r2SCAN+rVV10 gives Si(100)-(2×1), with one H on each dimer atom, after adsorbing 5.1 HCl per nm² (1.18 nm² cell) (remark: a rebuilt layer, which a real surface needn't reach; from a provisional projection) a ⟨ICOHP⟩ of intact Si–Si back bonds, before modification, surface Si sites taking up 1 added H of -5.46 eV and an average back-bond ICOHP to Si after surface modification (unbroken bonds, surface Si with 1 added H) of -5.55 eV.
r2SCAN+rVV10 gives (0001)-oriented β-phase Si$_{3}$N$_{4}$ with surface densities of 6.0 F/nm² and 6.0 NH/nm², onto which 1.3 HF/nm² have then adsorbed (1.50 nm² slab cell) (remark: a rebuilt layer, which a real surface needn't reach; from a provisional projection) an initial-state average ICOHP of the back bonds to Si left unbroken, for surface N that gains 1 added H neighbors of -8.19 eV and a mean ICOHP of the intact N–Si back bonds after modification, for surface N bonded to 1 added H of -8.73 eV.